| formula | system | method | remark | result |
|---|---|---|---|---|
| m-Hf0.5Zr0.5O2 (-111) slab in vacuum (P21/c, 2 cation layers) | Hf and Zr in alternate planes, with 4 H2O taken up on each face per 44 Å² cell | LDA on r²SCAN+rVV10 geometries | the same calculation in r2SCAN+rVV10 missed its lab check | surface energy (mean of both faces, relative to the crystal and free H2O at 0 K) -0.82 J/m²; energy change from the bare film (per H2O taken up, negative if favorable) -1.460 eV |
| m-ZrO2 (100) slab in vacuum (P21/c, 6 cation layers) | with 1 HF taken up on each face per 28 Å² cell | one-shot HSE06 on r²SCAN+rVV10 orbitals and geometries | not checked against measurements | surface energy (mean of both faces, relative to the crystal and free HF at 0 K) 0.41 J/m²; energy relative to the bulk monoclinic (P21/c) phase and free HF at 0 K 117.5 meV per cation; energy change from the bare film (per HF taken up, negative if favorable) -2.106 eV |
| freestanding (001)-oriented HfO2 thin film 8 cation layers thick, cut from the ferroelectric orthorhombic Pca2_1 phase | polar axis c, with 2 H2O taken up on each face and 1 × (H⁺ taken off on the positive face and H⁺ added on the negative face) per 26 Å² cell | LDA on r²SCAN+rVV10 geometries | not checked against measurements | surface energy (mean of both faces, relative to the crystal and free H2O at 0 K) -0.63 J/m²; energy relative to the bulk monoclinic (P21/c) phase and free H2O at 0 K -79.5 meV per cation; energy of the crystal that it was cut from relative to the bulk monoclinic (P21/c) phase 48.6 meV per cation |
| a free-standing (112) film of 6 cation layers cut from anatase (I41/amd) TiO2 | with 1 × (O replaced by 2 F) on each face per 29 Å² cell | LDA on r²SCAN+rVV10 geometries | not checked against measurements | surface energy (mean of both faces, relative to the crystal and free HF and H2O at 0 K) 0.16 J/m²; energy change from the bare film (per O replaced by 2 F, taking up HF and giving off H2O, negative if favorable) -1.683 eV; magnitude of the difference between its faces' vacuum levels 0.01 eV |